HSE06 (partly with r2SCAN force constants) + T-matrix and Boltzmann transport gives magnesium incorporated on the gallium sublattice (Mg_Ga) in ZnInGaO4 [R3m] (modeled as ordered, 1 x 10^20 defects per cm^3 of charge -1, ignoring phonon scattering by free carriers, mean over all directions) (remark: the same calculation in r2SCAN missed its lab check on dopants that give free carriers; the defect's scattering is probably a little low; the real, disordered material conducts heat much less well) a lattice thermal conductivity at 300 K (with only the defect's force-constant change) of 24.7 W/(m K).
PBEsol (partly with r2SCAN force constants) + T-matrix and Boltzmann transport predicts that interstitial lithium (Li_i) in α-Ga2O3 [R-3c] (direction-averaged, defect charge +1, carrier-phonon scattering not included) (remark: the same calculation in r2SCAN missed its lab check on dopants that give free carriers; the defect's scattering is probably a little low) has a lattice thermal conductivity at 300 K (1e17 defects/cm³) of 15.3 W/(m K), a lattice thermal conductivity at 300 K (1e18 defects/cm³) of 15.2 W/(m K), a lattice thermal conductivity at 300 K (1e19 defects/cm³) of 15.1 W/(m K), a lattice thermal conductivity at 300 K (1e20 defects/cm³) of 14.3 W/(m K) and a lattice thermal conductivity at 300 K (1e21 defects/cm³) of 10.4 W/(m K).
PBEsol (partly with r2SCAN force constants) + T-matrix and Boltzmann transport gives antimony incorporated on the boron sublattice (Sb_B) in zincblende BN (defects of charge +2, ignoring scattering from mobile carriers) (remark: the same calculation in r2SCAN missed its lab check on dopants that give free carriers; the defect's scattering is probably a little low; from a small supercell, whose images affect the defect strongly) a lattice thermal conductivity at 300 K (1e17 defects/cm³) of 861 W/(m K), a lattice thermal conductivity at 300 K (1e18 defects/cm³) of 820 W/(m K), a lattice thermal conductivity at 300 K (1e19 defects/cm³) of 660 W/(m K), a lattice thermal conductivity at 300 K (1e20 defects/cm³) of 308 W/(m K) and a lattice thermal conductivity at 300 K (1e21 defects/cm³) of 77.0 W/(m K).
HSE06 (partly with r2SCAN force constants) + T-matrix and Boltzmann transport gives N on Si's site in diamond cubic Si [Fd-3m] (charge -1, N relaxed off the site, no free-carrier scattering) (remark: the same calculation in r2SCAN missed its lab check on dopants that give free carriers; rough, as it's largely extrapolated to long waves; from a small supercell, whose images affect the defect strongly) a lattice thermal conductivity at 300 K (1e21 defects/cm³) of 25.9 W/(m K).